Computed values

When Cs2CaZn2S4 (No. 12) is calculated with LDA, the average electron effective mass is 0.45 m₀.
We ran PBEsol on RbInAsH (P63mc) and found that its average electron effective mass is 0.07 m₀.
We ran r2SCAN+D3(BJ) on CO2 (No. 167) and found that its average electron effective mass is 0.70 m₀.
When alpha-CaF2 ((110) in-plane biaxial strain of -3%) is calculated with HSE06, the average electron effective mass is 0.55 m₀.